First-principles data

* ordered Hf₀.₇₅Zr₀.₂₅Co (space group R-3m, rhombohedral), neutral Hf vacancy (V_Hf) (site 2 of 2), 32-atom simulation cell, with respect to the elemental phases: r2SCAN+rVV10 (remark: doubtful: it includes the strain energy of another functional's geometry) defect formation enthalpy ΔHf 3.42 eV
* Sr₄SbP₂ (space group I-42d, tetragonal), neutral Xe interstitial (Xeᵢ), 28-atom simulation cell, with respect to the elemental phases: hybrid DFT (HSE06) (remark: doubtful: it includes the strain energy of another functional's geometry) defect formation enthalpy ΔHf 0.01 eV
* SnSi₂ (space group P2/m, monoclinic), neutral Si-on-Sn antisite (Si_Sn) (next to 2 Si and 2 Sn), 24-atom supercell, Sn-rich conditions: SevenNet-0 (machine-learned potential) defect formation enthalpy ΔHf -0.41 eV
* TaNi₁₄Ga (space group P4/mmm, tetragonal), neutral Ni vacancy (V_Ni) (site 3 of 5), 32-atom simulation cell, with respect to the elemental phases: PET-OMat-S (machine-learned potential) defect formation enthalpy ΔHf 1.82 eV